Calculated properties

* Al2MgPt4Y [R-3m, rhombohedral]: DFT-PBEsol formation energy per atom -0.99 eV per atom
* Nb2VW [Fm-3m, cubic]: PET-OMat-S (machine-learned potential) formation energy per atom 0.02 eV per atom
* Cu12Al3Ge [Im-3m]: PET-OMAD-S (machine-learned potential) formation energy per atom -0.15 eV per atom
* Ag4Br8CdHg [Amm2, orthorhombic]: LAK (remark: doubtful: it includes the strain energy of another functional's geometry) formation energy per atom -0.78 eV per atom
* Mo4Si3W2 [C2, monoclinic]: PET-OMat-S (machine-learned potential) formation energy per atom 0.35 eV per atom
* orthorhombic NiGe [Pnma]: optB86b-vdW (remark: doubtful: it includes the strain energy of another functional's geometry) formation energy per atom -0.32 eV per atom
* Hf2Rh3TaZn6 [Cmm2, orthorhombic]: DFT-r2SCAN formation energy per atom -0.37 eV per atom
* MgZnSiO4 [Cm]: SevenNet-0+D3(BJ) (machine-learned potential) formation energy per atom -2.33 eV per atom
* Nb3B2 [P4/mbm]: DFT-HSE06 (remark: doubtful: it includes the strain energy of another functional's geometry) formation energy per atom -0.79 eV per atom
* Al2GaRhSc3Sn2 [Amm2, orthorhombic]: LAK (remark: doubtful: it includes the strain energy of another functional's geometry) formation energy per atom -0.63 eV per atom
* HfO6Pt2 [P-31m, trigonal]: SevenNet-0 (machine-learned potential) formation energy per atom -1.46 eV per atom
* Al2CrFeMg2O8 [Imm2, orthorhombic]: optB88-vdW (remark: not the ground state; doubtful: it includes the strain energy of another functional's geometry) formation energy per atom -2.66 eV per atom
* C3La4Se3Y2 [C2/m, monoclinic]: DFT-r2SCAN formation energy per atom -1.30 eV per atom
* Cl2MnO2Sn2 [C2/m, monoclinic], atomically thin sheet, 1L: DFT-r2SCAN (remark: not the ground state; doubtful: it includes the strain energy of another functional's geometry) formation energy per atom -1.49 eV per atom
* Y2Pd6Sb3 [P-62m]: DFT-HSE06 (remark: doubtful: it includes the strain energy of another functional's geometry) formation energy per atom -0.87 eV per atom
* Au2BaS4Sn [I222, orthorhombic]: DFT-r2SCAN formation energy per atom -0.90 eV per atom
* cubic yttria [Ia-3, cubic]: DFT-PBEsol formation energy per atom -3.66 eV per atom; vs lab value: formation enthalpy = -1905.3 kJ/mol (298 K)
* NiRh4 [I4/m, tetragonal]: DFT-PBEsol formation energy per atom 0.02 eV per atom
* ordered K2.5Li0.5Sb [R-3m, rhombohedral]: MACE-MPA-0 (machine-learned potential) formation energy per atom -0.42 eV per atom
* BCaPdPt3 [P6/mmm, hexagonal]: r2SCAN+SOC formation energy per atom -0.69 eV per atom
* AgRa2ReS2O4 [I4/mmm]: SCAN (remark: doubtful: it includes the strain energy of another functional's geometry) formation energy per atom -1.67 eV per atom
* Nb2RhCo2 [P4/mbm]: rev-vdW-DF2 (remark: doubtful: it includes the strain energy of another functional's geometry) formation energy per atom -0.27 eV per atom
* CNb3Sn [Cmcm, orthorhombic]: PET-OMat-S (machine-learned potential) formation energy per atom -0.38 eV per atom
* Ga5As2Sb3 [Cm]: AM05 (remark: doubtful: it includes the strain energy of another functional's geometry) formation energy per atom -0.21 eV per atom
* GaInNa2Se4 [I-4, tetragonal]: PET-OMat-S (machine-learned potential) formation energy per atom -0.84 eV per atom
* Mg2Ta2O7 [P-1]: DFT-PBEsol formation energy per atom -2.91 eV per atom
* CaHf4Zn5 [P4/mmm]: PET-OMAD-S (machine-learned potential) formation energy per atom -0.21 eV per atom
* Ge4SSeSn4Te6 [P-1, triclinic]: DFT-r2SCAN formation energy per atom -0.14 eV per atom
* Sc3Ga5N8 [I-4m2]: DFT-r2SCAN formation energy per atom -1.04 eV per atom
* SrZnSi [P63/mmc]: PET-OMAD-S (machine-learned potential) formation energy per atom -0.46 eV per atom
* Nb5Se2 [I4/mmm, tetragonal]: HSE06+D3(BJ) (remark: doubtful: it includes the strain energy of another functional's geometry) formation energy per atom -0.53 eV per atom
* Pb4SnSe2Te3 [I4mm]: MACE-MPA-0 (machine-learned potential) formation energy per atom -0.44 eV per atom